DFT results

Formula & Space group & Case & Functional & Directional harmonic mean hole mass ⟨1/m$_{h}$*⟩⁻¹ [m0] \\
\hline
MgPb$_{2}$TeO$_{6}$ & Fm$\bar{3}$m & - & mBJ+SOC & 0.807 \\
Nb2O5 & Pmm2 & +4.5% biaxial strain in the (001) plane & DFT (LDA) & 1.960 \\